Calculated properties

formula; space group; theory; unscreened intraband plasma energy [eV]; minimum Drude plasma frequency over polarization directions [eV]; lowest plasmon frequency [eV]; −ε′/ε″ (633 nm); solar absorptivity of the opaque material [%]; T_vis of a 10 nm film [%]
Au2PtSc3; P4/mmm; r²SCAN; 5.62; 4.47; 11.92; 0.82; 38; 62
RuV3Ti2; P63/mmc; r²SCAN; 2.78; 2.16; 10.98; 0.18; 37; 18